Simulation summary

Compound	Space group	Functional	Heat of formation [eV atom⁻¹]	lab value
Rb2MoO4	Fd-3m	DFT-r2SCAN	-2.21	Rb2MoO4 (C2/m): formation enthalpy = -1493.7 kJ/mol
Ti7GaC8	Fm-3m	DFT-r2SCAN	-0.63	-
Mg(VO)2(PO4)2	P21/c	r2SCAN+U	-2.63	-
N2O (dinitrogen monoxide)	Pnma, #62	rev-vdW-DF2	0.02	-